{"compound": "a free-standing (110) film of 8 cation layers cut from cubic (fluorite, Fm-3m) CeO2", "system": "with 2 × (O replaced by NH) on each face per 42 Å² cell", "method": "r2SCAN+rVV10", "remark": "not checked against measurements", "surface stress along the 5.43 Å cell edge (tensile positive) [N/m]": -0.99, "surface stress f_⊥ (perpendicular to the 5.43 Å cell edge, positive for tension) [N/m]": 2.53, "absolute off-diagonal component of the surface stress tensor, with one axis along the 5.43 Å cell edge [N/m]": 0.00}